Calculated properties

| formula | space group | theory | result | lab value |
|---|---|---|---|---|
| CuZn₂Ta₂O₈ | #15 | r2SCAN+U | magnetisation 0.080 T | - |
| Y₂AuB₂ | #65 | DFT (r2SCAN) | magnetisation 0.037 T; spin polarisation at Fermi level -2 % | - |
| GdAl₃C₃ | #194 | DFT (r2SCAN) | magnetisation 0.92 T; spin polarisation at Fermi level 100 % | - |
| Cu₃Co₄ZrO₁₂ | #71 | r2SCAN+U | magnetisation 0.065 T; spin polarisation at Fermi level 60 % | - |
| Ni3Al2 | P4/mmm | DFT (r2SCAN) | magnetisation 0.047 T; spin polarisation at Fermi level -23 % | - |
| GdCl3 | P63/m | DFT (r2SCAN) | magnetisation 0.83 T | saturation magnetisation 0.845 T (maximum (low-temperature limit) value) |
| Rb₂NaUI₆ | #14 | r2SCAN+U | magnetisation 0.077 T | - |
| BaNi₂Ir | #160 | DFT (r2SCAN) | magnetisation 0.10 T; spin polarisation at Fermi level -59 % | - |